{"formula": "substitutional Al on the Hf site in the TiN(111)/m-HfO2(001)/TiN(111) metal–insulator–metal stack", "case": "interface 1, m-HfO2 side, 3.1 Å from the electrode's surface plane, site bonded to 6 O, 6.3×10¹³ /cm²", "xc": "PBEsol", "remark": "one site in one model; not checked against measurements", "defect formation energy with EF at the electrode's Fermi level, referenced to bulk fcc Al and hcp Hf [eV]": 1.19}